Formula; System; Method; Remark; Result
perovskite SrHfO3 with 1 substitutional In_Hf and 1 interstitial H in 8 formula units; lowest arrangement found, stress-free, space group P1; r2SCAN+rVV10; not checked against measurements; "normalized projection of the VBM onto O atoms 0.87; normalized projection of the VBM onto In atoms 0.08; hafnium character of the conduction-band-edge states 0.85; strontium character of the conduction-band-edge states 0.09; oxygen character of the conduction-band-edge states 0.06"
amorphous Ga2O3; "Ga atom (neighbours O at 1.84, 1.89, 1.91, 1.94 and 2.12 Å; nearest metal Ga at 2.84 Å; 1.95 Å from the defect) at an O vacancy (charge +2; the missing O was bonded to 3 Ga; nearest metals Ga at 1.9 Å, Ga at 1.9 Å, Ga at 2.0 Å, Ga at 3.1 Å and Ga at 3.2 Å)"; LAK on r2SCAN geometries; "such values missed their lab check; a learned potential made the glass"; "C_Q (e²qQ/h) of ⁷¹Ga -16.5 MHz; η (EFG) 0.81"
amorphous In-Zn-O with In:Zn = 1:1; "O atom (neighbours Zn at 1.90 Å (which has 4 O), Zn at 1.97 Å (4 O), Zn at 2.01 Å (4 O), In at 2.07 Å (5 O); 2.3 Å from the defect) at an O vacancy (charge +2; the missing O was bonded to 2 In and 2 Zn; nearest metals In at 2.2 Å, Zn at 2.3 Å, Zn at 2.5 Å, In at 2.7 Å and Zn at 2.9 Å), 1 eV broadening, energy scale calibrated to ZnO's measured peak"; r2SCAN with a full core hole; "not checked against measurements; a learned potential made the glass; includes a lasting rearrangement of the glass"; "O K-edge XANES peak height (absolute cross section, peak 1 of 3) 0.97 Mb; O K-edge absorption cross section at the 2nd of 3 peaks 0.68 Mb; maximum cross-section of the 3rd of 3 peaks in the O K-edge absorption spectrum 0.39 Mb"
the gas-phase protolysis MoCl2I2 + HI → MoClI3 + HCl; -; CCSD(T)//ωB97X-D3(BJ); the same calculation in ωB97M-V missed its lab check on transition metals' reaction enthalpies; molar reaction enthalpy ΔrH at T = 298 K -16.4 kJ mol⁻¹
intermediate species in the vapor-phase ligand exchange of HfF4 with Ga(CH3)3 producing Hf(CH3)F3 and Ga(CH3)2F; singlet, with both the old and the new bonds; ωB97M-V//ωB97X-D3(BJ); not checked against measurements; H − H(separated reactants) at 298 K -46.6 kJ mol⁻¹
amorphous Ga-Zn-O with Ga:Zn = 1:2; O atom (neighbours Zn at 1.90 Å (which has 4 O), Zn at 1.92 Å (4 O), Zn at 1.93 Å (4 O)), defect-free, quenched sample 7, 1 eV broadening, energy scale calibrated to ZnO's measured peak; r2SCAN with half a core hole; "not checked against measurements; a learned potential made the glass"; "O K-edge XANES peak height (absolute cross section, peak 1 of 2) 1.03 Mb; O K-edge absorption cross section at the 2nd of 2 peaks 0.85 Mb"
TS3 for H3PO4-assisted Si–N hydrolysis of Si(NH2)3-NHSiH3 (Si3N4 cluster model) in water; "3 further explicit waters, etchant at 1 mol/L, associative path; at this point: H transfer"; ωB97M-V/SMD//B3LYP-D4; -; "Si-N WBO (bond to leaving group) 0.61; net atomic charge of the silicon centre from intrinsic atomic orbitals 1.74 e; IAO atomic charge on the departing N atom -1.08 e"
Ge; substitutional aluminum impurity neighboring a vacancy, in its lowest form at each charge; DD-r2SCAN; -; "lowest of the three principal elastic dipole components, charge -2, Fermi level pinned to the VBM (positive = lattice dilation) -24.8 eV; intermediate principal value of the elastic dipole tensor (positive = expansive) for charge state -2, Fermi level at the VBM -8.6 eV; maximum eigenvalue of the elastic dipole tensor Pij for q = -2 and EF = E_VBM (positive = expansive) -3.2 eV"